Simulation summary

La on ZnTe(001) was studied in DFT-r2SCAN, where its interface energy E_int equals -3.18 J m⁻².
Within r²SCAN+rVV10, tetragonal HfO2(100) covered by cubic NbRuSb(110) is found to have an ideal work of separation of 1.91 J m⁻², a closest atomic contact across the interface of 1.98 Å and an interface dipole potential of 1.16 eV.
As in the Pt matrix (T = 750 K) was studied in DFT-r2SCAN, where its lowest site segregation energy ΔE_seg equals -1.46 eV and its solute misfit volume equals 1.21 Å^3.
Within r²SCAN+rVV10, Im-3m Na(110) on Ia-3 Dy2O3(110) is found to have a closest atomic contact across the interface of 2.19 Å and an interface dipole potential of 1.12 eV.
Within r²SCAN+rVV10, P3112 V6C5(0001) on P6/mmm YCo5(0001) is found to have an ideal work of separation of 5.48 J m⁻², a closest atomic contact across the interface of 1.80 Å and a contact potential difference Φ(film) − Φ(substrate) of 1.04 eV.
1L-arsenene/1L-HgI2 was studied in r²SCAN+rVV10, where its binding energy per unit area equals 9.72 meV/Å², its separation between the two sheets equals 3.64 Å and its interface dipole energy equals -0.0347 eV.
Within DFT-HSE06, Ca6OSn2 (Fm-3m) is found to have a minimum direct CB1–CB2 splitting near the CBM (HSE06, up to 5 eV) of 0.00 eV.
cubic CsPbF3(110) covered by hexagonal La(0001) was studied in r²SCAN+rVV10, where its closest atomic contact across the interface equals 2.15 Å and its interface dipole potential equals 0.193 eV.
the InGaAs (In fraction 0.0625)–In0.0625Ga0.9375As0.75Sb0.25 heterointerface on a (001) GaAs substrate was studied in HSE06 + spin-orbit coupling, where its conduction-band offset (second layer minus the first layer) equals 0.0525 eV, its valence-band offset (first layer minus the second layer) equals -0.382 eV, its calculated energy gap of the first layer equals 1.19 eV and its calculated energy gap of the second layer equals 0.862 eV.
Within DFT-r2SCAN, Ca in the Pt matrix (T = 500 K) is found to have a lowest site segregation energy ΔE_seg of -1.67 eV and a solute misfit volume of 5.39 Å^3.
cubic SrTiO3(110) on a hexagonal InGaO3(11-20) substrate was studied in r²SCAN+rVV10 with HSE06 band edges, where its valence-band offset (film minus the substrate) equals 0.760 eV and its conduction-band offset (film minus the substrate) equals 0.798 eV.
Within r²SCAN+rVV10 with HSE06 band edges, tetragonal BaTe2(112) on a rhombohedral InSe(0001) substrate is found to have a valence-band offset (film minus the substrate) of 1.30 eV and a conduction-band offset (film minus the substrate) of 1.25 eV.
Within r²SCAN+rVV10, Fm-3m Au(111) on Fm-3m Na2O(111), fit 2 is found to have a closest atomic contact across the interface of 2.87 Å and an interface dipole potential of 2.29 eV.
tetragonal Ta2Si(112) covered by fcc Au(111) was studied in r²SCAN+rVV10, where its ideal work of separation equals 3.31 J m⁻², its closest atomic contact across the interface equals 2.46 Å and its contact potential difference Φ(film) − Φ(substrate) equals 1.11 eV.
Imma Zn2SnO4(001) [spinel (100)] on I-4 Cu2ZnGeTe4(001) was studied in r²SCAN+rVV10 with HSE06 band edges, where its valence-band offset (film minus the substrate) equals -2.46 eV and its conduction-band offset (film minus the substrate) equals -0.0337 eV.
Sn(100) on CaF2(110) (fluorite structure) was studied in r²SCAN+rVV10, where its separation between the metal and substrate slabs equals 3.04 Å.
C15 MgCu2(100) covered by tetragonal TaAs(001), fit 2 was studied in r²SCAN+rVV10, where its ideal work of separation equals 1.43 J m⁻², its closest atomic contact across the interface equals 2.44 Å and its contact potential difference Φ(film) − Φ(substrate) equals 0.0698 eV.
Within DFT-r2SCAN, Al on GaSb(001) is found to have an interface energy E_int of 0.851 J m⁻².
P63/mmc Mg(0001) on Fm-3m NiSi2(111) was studied in r²SCAN+rVV10, where its ideal work of separation equals 1.68 J m⁻², its closest atomic contact across the interface equals 2.57 Å and its contact potential difference Φ(film) − Φ(substrate) equals -0.785 eV.
monoclinic MgWO4(010) on a rhombohedral Al2O3(01-12) substrate was studied in r²SCAN+rVV10 with HSE06 band edges, where its valence-band offset (film minus the substrate) equals -1.00 eV and its conduction-band offset (film minus the substrate) equals -4.39 eV.
Within DFT-r2SCAN, TaC on BP(110) is found to have an interface energy E_int of 1.26 J m⁻².
Within r²SCAN+rVV10, SnO on MoSTe is found to have a binding energy per unit area of 13.1 meV/Å², a separation between the two sheets of 4.07 Å and an interface dipole energy of 0.0226 eV.
Within r²SCAN+rVV10, orthorhombic Cs2P3(111) covered by half-Heusler YNiSb(110), fit 2 is found to have an ideal work of separation of 0.841 J m⁻², a closest atomic contact across the interface of 2.13 Å and an interface dipole potential of 1.98 eV.
cubic ZnS(110) on an orthorhombic K2Se3(100) substrate, fit 2 was studied in r²SCAN+rVV10 with HSE06 band edges, where its valence-band offset (film minus the substrate) equals -0.495 eV and its conduction-band offset (film minus the substrate) equals 1.43 eV.
Within DFT-r2SCAN, N8Zr7 (P-1) is found to have a driving force (−ΔE) for reaction with solid copper of 0.00 eV per Cu atom and a weight gain in the first step of copper uptake of 0.0 %.
Within r²SCAN+rVV10 with HSE06 band edges, tetragonal RbAlF4(001) on an orthorhombic Y3TaO7(010) substrate is found to have a valence-band offset (film minus the substrate) of -3.08 eV and a conduction-band offset (film minus the substrate) of 1.51 eV.
I4/mmm In(101) on P6/mmm YGa2(0001), fit 3 was studied in r²SCAN+rVV10, where its ideal work of separation equals 2.22 J m⁻², its closest atomic contact across the interface equals 3.06 Å and its contact potential difference Φ(film) − Φ(substrate) equals 0.246 eV.
the In0.8125Ga0.1875As0.75Sb0.25–GaSb heterointerface on a (001) GaSb substrate was studied in HSE06 + spin-orbit coupling, where its conduction-band offset (second layer minus the first layer) equals 0.782 eV, its valence-band offset (first layer minus the second layer) equals -0.345 eV, its calculated energy gap of the first layer equals 0.153 eV and its calculated energy gap of the second layer equals 0.589 eV.
Within r²SCAN+rVV10, monoclinic Ta2O5(100) covered by orthorhombic Sr2Sn(100) is found to have an ideal work of separation of 1.02 J m⁻², a closest atomic contact across the interface of 2.46 Å and an interface dipole potential of -2.00 eV.
the interface between Cu3Au(111) and zabuyelite-type Li2CO3(001) was studied in r²SCAN+rVV10, where its separation between the metal and substrate slabs equals 2.55 Å.
Within r²SCAN+rVV10 with HSE06 band edges, zinc-blende ZnTe(110) on a cubic Na2Se(111) substrate, fit 3 is found to have a valence-band offset (film minus the substrate) of -0.558 eV and a conduction-band offset (film minus the substrate) of -1.47 eV.
Within r²SCAN+rVV10, P2/c LuTaO4(11-1) on Pnnm CaBr2(100) is found to have an ideal work of separation of 0.441 J m⁻², a closest atomic contact across the interface of 2.28 Å and an interface dipole potential of -1.24 eV.